{"compound": "a-SiO₂ with a surface OH coverage of 4.1 per nm²", "system": "reaction O-H* + Zr(NMe2)4 → O-Zr(NMe2)3* + HNMe2 (with further changes of bonds; Zr(NMe2)4 = tetrakis(dimethylamido)zirconium), in-plane cell area 1.45 nm², pressure of the gas 10 Pa", "method": "transition-state theory on optB88-vdW//r2SCAN+rVV10", "remark": "r2SCAN+rVV10 missed its lab check on sticking probabilities; an upper limit; no saddle was found; one patch of a glass that a learned potential made; the slab has a lower form", "log10 of the probability of reaction per gas-surface collision at 250 °C": 0.0}
{"compound": "formation of the ZrCl₃⁺/Br⁻ ion pair in electron collisions with free ZrCl₃Br molecules", "method": "B2GP-PLYP-D3(BJ)//ωB97X-D3(BJ)", "remark": "not checked against measurements", "thermochemical threshold at 0 K [eV]": 8.90}
{"compound": "free-standing (01-11) film of 6 cation layers cut from hexagonal (P-3m1) La2O3", "system": "bare slab, lateral cell dimensions optimized, areas based on the original cut, indices in the 3.9 × 3.9 × 6.1 Å basis", "method": "HSE06 on r2SCAN+rVV10 geometries", "remark": "not checked against measurements; the k-mesh can miss a band edge", "depth of the bulk conduction band minimum below the mean vacuum level of the two faces [eV]": 0.57}
{"compound": "Br⁻ formation from gas-phase SeO₂Br₂⁻ by neutral loss of SeO₂Br", "method": "ωB97M-V//ωB97X-D3(BJ)", "remark": "not checked against measurements", "ΔE of dissociation at 0 K [eV]": 1.93}
{"compound": "InAs", "space_group": "F4̄3m, No. 216", "system": "Zr_In at the (111) intrinsic stacking fault, charge state +1", "method": "r2SCAN (VASP)", "remark": "not checked against measurements; uncertain by about 0.005 eV from the potential step across the fault", "dopant segregation energy at the site closest to the fault plane, taken from the side of the polar fault with the lower dopant energy, negative values meaning segregation is favored [eV]": -0.091}
{"compound": "clean (2 × 1) Si(001) surface", "system": "band of the bend of SiH bonded to C and two Si (the 3rd highest in wavenumber of 3 such; one mode per cell) at the reacting site after the step Si2H6(g) → Si2H5* + H* (at the two atoms of one dimer (bare Si and bare C)), 2.4 nm² surface cell", "method": "DFT-PBEsol", "remark": "not checked against measurements; the product may have lower forms; rough, from few k-points", "in-plane infrared intensity Ix + Iy per cell [km/mol]": 210}
{"compound": "molybdenum incorporated at one Si lattice site 3.2 Å beneath the Mo₃Si(110) surface (Si-terminated)", "method": "RPBE on rescaled rev-vdW-DF2 geometries", "remark": "the same calculation in rev-vdW-DF2 missed its lab check on pure metals", "Mo_Si defect formation energy with chemical potentials from solid Mo and solid Si [eV]": 2.07}
{"compound": "Pca2_1 Hf₀.₅Zr₀.₅O₂:(La,Sc) with 6.25% La and 6.25% Sc on the cation sublattice and 3.12% charge-compensating V_O on the O sublattice", "system": "fully relaxed, one Hf₁₄Zr₁₄La₂Sc₂O₆₂ SQS, uniform switching through the tetragonal P4_2/nmc structure", "method": "HSE06 on r2SCAN+rVV10 geometries", "remark": "not checked against measurements; the polar phase is strongly distorted; the tetragonal structure is distorted; the reversed state isn't stable", "ΔE‡ to reach the t phase [meV per formula unit]": 25.0}
{"compound": "gaseous AlH3(CO)", "system": "name: carbonyltrihydridoaluminium", "method": "ωB97M-V without VV10//ωB97X-D3(BJ)", "remark": "not checked against measurements", "mean static electronic polarizability ⟨α⟩ [Å3]": 7.06}
{"compound": "diamond (C)", "system": "Cu on a lattice site, net spin moment: 3 μB for charge 0, 2 μB for charge -1", "method": "DD-r2SCAN", "remark": "such values missed their lab check", "reorganisation energy λ for q = 0, starting at the q = -1 equilibrium geometry [eV]": 0.20, "SHR in charge state 0, from the geometry of charge state -1": 4.2, "1D effective phonon energy ħΩ, charge 0, 0/-1 CCD [meV]": 47, "reorganisation energy λ for q = -1, starting at the q = 0 equilibrium geometry [eV]": 0.18, "SHR in charge state -1, from the geometry of charge state 0": 4.0, "1D effective phonon energy ħΩ, charge -1, 0/-1 CCD [meV]": 45}
{"compound": "non-crystalline In–Ga–Zn oxide with [In]:[Ga]:[Zn] = 1:3:6", "system": "Ga atom (bonded to 4 O; 2.86 Å from the defect) at interstitial H (charge -1; as a hydroxyl; nearest metals Zn at 2.4 Å, Zn at 2.5 Å, Ga at 2.8 Å, Ga at 2.9 Å and Zn at 2.9 Å)", "method": "LAK on r2SCAN geometries", "remark": "such values missed their lab check; a learned potential made the glass; it may ionize in a larger cell; metals trap two of the electrons, and in HSE06 such forms are almost never as stable as charge +1", "⁷¹Ga NMR quadrupolar coupling parameter C_Q [MHz]": 18.3}
{"compound": "gaseous GaCl2Br", "system": "name: bromodichlorogallium", "method": "ωB97X-D3(BJ)", "Ga–Cl distance (center to ligand) [angstrom]": 2.110, "d(Ga–Br) [angstrom]": 2.244, "Br-Ga-Cl bond angle [degrees]": 120, "∠Cl–Ga–Cl [degrees]": 119}
{"compound": "the reaction Rh(EtCp)(chd)* → Rh(cyclo[C(CHCH3)CHCHCHCH])(chd)* + H* on Rh(211)", "system": "chd: 1,3-cyclohexadiene", "method": "harmonic transition-state theory on RPBE//rev-vdW-DF2", "log10 of the rate constant of the forward reaction in s⁻¹ at 200 °C": 5.2, "log10 of the rate constant of the forward reaction in s⁻¹ at 300 °C": 6.6, "log10 of the rate constant of the forward reaction in s⁻¹ at 400 °C": 7.6, "log10 of the reverse rate coefficient in s⁻¹ per surface site at 300 °C, for unit coverages of the reacting species": -4.6, "log10 of the reactive sticking probability at 300 °C": -7.5}
{"compound": "gas-phase reaction between SiCl(CH₃)₃ and SiH₂ yielding the insertion product CH₃SiH₂SiCl(CH₃)CH₃", "method": "CCSD(T)//ωB97X-D3(BJ)", "remark": "the same calculation in ωB97M-V missed its lab check on activation energies", "activation enthalpy at 298 K relative to the separated reactants on the singlet surface [kJ/mol]": 38.7}
{"compound": "gaseous ZnEt2(thf)", "system": "name: diethyl(tetrahydrofuran)zinc", "method": "binary-encounter-Bethe (BEB) theory on Hartree-Fock orbitals with an ωB97M-V threshold", "remark": "not checked against measurements", "maximum total EI cross section [Å²]": 25.4, "peak position of the electron-impact ionization cross section [eV]": 78}
{"compound": "V_O-2H complex in a-InGaZnO₄", "system": "averaged over sites", "method": "HSE06 (relaxed in HSE06)", "remark": "a learned potential made the glass; not checked against measurements", "insertion energy per H into the vacancy from H₂ gas, empty charge state 0, filled charge state 0, EF = CBM (negative means favourable) [eV]": 0.18, "insertion energy per H into the vacancy from H₂ gas, empty charge state +2, filled charge state 0, EF = CBM (negative means favourable) [eV]": 0.04}
{"compound": "gaseous Zn(allyl)Me", "system": "name: (allyl)(methyl)zinc", "method": "binary-encounter-Bethe (BEB) theory on Hartree-Fock orbitals with an ωB97M-V threshold", "remark": "not checked against measurements", "maximum total EI cross section [Å²]": 13.5, "peak position of the electron-impact ionization cross section [eV]": 74}
{"compound": "breaking of the Ge-Si bond in a cluster model of SiGe, GeHF₂-SiH₃, on reaction with OH⁻ in the aqueous phase", "system": "3 additional explicit water molecules, 1 M etchant, associative mechanism", "method": "ωB97M-V/SMD//B3LYP-D4", "remark": "this method missed its lab check", "ΔGRC relative to isolated reactants (T = 25 °C) [kJ/mol]": 31.5, "Gibbs free energy of the first intermediate (adduct) relative to the separated reactants at 25 °C [kJ/mol]": -49.7, "free energy of intermediate 2, with the bond cleaved and a new group on the centre, relative to the isolated reactants at 25 °C [kJ/mol]": 78.5, "free energy of the product complex with respect to the isolated reactants at 25 °C [kJ/mol]": -83.3}
{"compound": "gaseous MoCp(CO)⁺", "system": "triplet, cation of: carbonyl(cyclopentadienyl)molybdenum", "method": "r2SCAN-D4//ωB97X-D3(BJ)", "Eel(quintet) − Eel(triplet) [eV]": 0.38}
{"compound": "AlN", "space_group": "P6₃mc, No. 186", "system": "ordered Y-for-Al substitution (1 per 6 Al sites), wurtzite phase, neutral Al₅YN₆ cell with P31m symmetry, sheared on the (101̄0) plane in the [1̄21̄0] direction, all other stresses relaxed to zero", "method": "DFT-PBEsol", "remark": "not checked against measurements; earlier instabilities weren't tested", "ideal shear strength (ISS) taken as the first peak in true stress [GPa]": 12.9, "engineering shear strain at peak shear stress [%]": 24.5, "Δτ_ideal/τ_ideal(pure host) [%]": -22.9}
{"compound": "C₂H₅* → C₂H₄* + H* on NiSi₂(111)", "method": "non-spin-polarized r2SCAN+rVV10//rev-vdW-DF2 in VASP", "remark": "the same calculation in rev-vdW-DF2 missed its lab check; these minima needn't be the lowest", "forward activation energy from the local minimum immediately preceding the transition state [eV]": 1.898, "reverse reaction barrier, Eb,rev, from the minimum reached by downhill relaxation from the TS to the product side [eV]": 0.274}
{"compound": "fcc Ir", "space_group": "Fm-3m", "system": "Nb on Ir's site", "method": "DFT (r2SCAN)", "remark": "the same calculation in PBEsol missed its lab check", "isotropic elastic dipole (positive for lattice expansion) [eV]": 6.7}
{"compound": "amorphous Si₃N₄ surface with 4.3 NH₂ nm⁻² and 4.3 NH nm⁻²", "system": "reaction [C2H3O2]* + Hf(MeCp)2Me(OMe) → Me* + [C2H3O2]Hf(MeCp)2(OMe) (Hf(MeCp)2Me(OMe) = methoxo(methyl)bis(methylcyclopentadienyl)hafnium) at a full inhibitor layer of acetic acid (bound by AcOH + NH2* → C2H3O2* + NH3; 4.3 per nm²), less one molecule per cell,, surface cell area 1.16 nm²", "method": "r2SCAN+rVV10", "remark": "an unconfirmed saddle; one patch of a glass that a learned potential made; the slab has a lower form", "reacting Hf-O distance at the transition state [angstrom]": 4.08, "reacting C-Si distance at the transition state [angstrom]": 2.36, "reacting Hf-C distance at the transition state [angstrom]": 2.51, "reacting O-Si distance at the transition state [angstrom]": 1.77}
{"compound": "third intermediate in the aqueous cleavage of the Si-N bond of Si(NH2)F2-N(SiH3)2 (a cluster model of silicon nitride) by acid hydrolysis with H3O⁺", "system": "3 further explicit waters, etchant at 1 mol/L, associative path; at this point: adduct", "method": "ωB97M-V/SMD//B3LYP-D4", "bond order (Wiberg) of the Si–N linkage to the departing fragment": 0.48, "IAO net charge q(Si) of the central atom [e]": 1.93, "partial charge on the leaving nitrogen from intrinsic atomic orbital analysis [e]": -1.09, "Si-O WBO (newly formed bond)": 0.82}
{"compound": "cleavage of the PO–Br bond in gas-phase POBr", "method": "CCSD(T)//ωB97X-D3(BJ)", "remark": "not checked against measurements", "energy required to break the bond at T = 0 K [eV]": 3.01}
{"compound": "dissociation of adsorbed SiH₂ into adsorbed SiH and H on Co/Si-terminated CoSi(100) at a preadsorbed Si coverage of 12.8 nm⁻²", "system": "supercell area of 1.17 nm²", "method": "RPBE//rev-vdW-DF2", "remark": "not checked against measurements; the surface itself rearranges; the layer rearranges into a higher form than its reference, and a lower one may exist", "surface reaction energy ΔE, each adsorbate in its own cell [eV]": 0.31}
{"compound": "vacant O site at the 180° domain wall lying in the (100) plane of the polar o-phase (Pca2₁) of Hf₀.₅Zr₀.₅O₂", "system": "with the tetragonal pattern reversed and the polar layers in register, cations ordered in planes that alternate along c, charge 0, defect at (0.25, 0.25, 0.25) of the non-polar parent's cell, 4-fold O site, one defect per 51 Å² of wall, wall moving with oxygen crossing the cation plane", "method": "LDA on r2SCAN+rVV10 geometries", "remark": "not checked against measurements", "domain-wall step barrier through the defect, easier direction [eV]": 0.065, "domain-wall step barrier through the defect, harder direction [eV]": 0.222, "ΔE_barrier for the DW to pass the defect, overall, easier direction [eV]": 0.244, "overall energy barrier for the domain wall to pass the defect, harder direction [eV]": 0.280, "barrier to domain-wall motion in the defect-free reference, same wall area [eV]": 0.138}
{"compound": "Si–O bond scission in aqueous Si(OH)₃-OSiH₃, a molecular model of SiO₂, by H2O with the aid of H₃PO₄", "system": "3 additional explicit water molecules, 1 M etchant, associative mechanism", "method": "ωB97M-V/SMD//B3LYP-D4", "remark": "this method missed its lab check", "free energy of the product complex with respect to the isolated reactants at 25 °C [kJ/mol]": 24.0}
{"compound": "Ru", "space_group": "Fm3̄m, No. 225", "system": "stretched along [100], otherwise unconstrained", "method": "RPBE", "remark": "past the first instability in r2SCAN", "tensile stress (true) at 7.5% extension [GPa]": 22.0, "tensile stress (true) at 10% extension [GPa]": 28.2, "tensile stress (true) at 12.5% extension [GPa]": 33.7, "tensile stress (true) at 15% extension [GPa]": 38.2, "tensile stress (true) at 17.5% extension [GPa]": 41.4, "tensile stress (true) at 20% extension [GPa]": 43.3}
{"compound": "Si3Ge (P-4m2) with Sb on 2.08% of the Si sites (7.5×10²⁰ cm⁻³)", "system": "ordered alloy, periodic array of neutral dopants, site beside 2 Si and 2 Ge, at the undoped r2SCAN lattice, site symmetry mm2, no spin-orbit coupling", "method": "LAK on r2SCAN geometries", "remark": "not checked against measurements; another form is close in energy, and other methods may prefer it", "energy of the conduction valley at 0.33 of the way from Γ to Z relative to the band edge (undoped host) [eV]": 0.156, "change on doping in the energy of the conduction valley at 0.33 of the way from Γ to Z relative to the band edge [eV]": -0.008}
{"compound": "gaseous In(EtCp)Me2", "system": "name: (ethylcyclopentadienyl)dimethylindium", "method": "binary-encounter-Bethe (BEB) theory on Hartree-Fock orbitals with an ωB97M-V threshold", "remark": "not checked against measurements", "maximum total EI cross section [Å²]": 26.4, "peak position of the electron-impact ionization cross section [eV]": 74}
{"compound": "a shorted capacitor of tetragonal (P4mm) KNbO3 (001) between Pd(001) electrodes", "system": "17 cation planes thick, ending in NbO2, fcc Pd strained to fit the film, abrupt single-domain model", "method": "TASK on r2SCAN+rVV10 geometries", "remark": "not checked against measurements; sensitive to the k-mesh; carriers spilled into the film in r2SCAN+rVV10, so barriers and fields reflect a pinned band edge, not the interface", "out-of-plane internal field E_int in the film (positive if parallel to the polarization) [MV/cm]": -1.4}